- Sr2Ca9O11 (space group P-1): r2SCAN meta-GGA energy of formation -3.15 eV/atom
- Li2MoO4 (space group P21/c): r2SCAN meta-GGA electron self-trapping energy 0.93 eV, depth of the self-trapped electron's level 2.02 eV, depth of the level of an electron self-trapped on Mo 2.02 eV
- trimethylgermanium dimethylamide (130 °C): B3LYP-D3(BJ) energies with OrbMol vibrations in transition-state theory and a hole-coating simulation log10 of the slower surface's coated share -10.8
- Ba2Pd2P2H (space group P21): r2SCAN meta-GGA density 5.93 g/cm³, cohesive energy 3.92 eV/atom, states at Fermi level 0.391 per eV per atom
- La2ThGe2 (space group P4/mbm), (100) face, another cut: r2SCAN meta-GGA surface energy 1.10 J/m2
- Cs2Ru3Rh3As5 (space group Imm2), (001) surface, another cut: r²SCAN+rVV10 surface energy 0.67 J/m2
- KNaThP2 (space group P-3m1), (01-14) surface: r²SCAN+rVV10 surface energy 0.54 J/m2
- KAlSbH (space group Pmn21): r²SCAN+rVV10 density 3.08 g/cm³, cohesive energy 2.87 eV/atom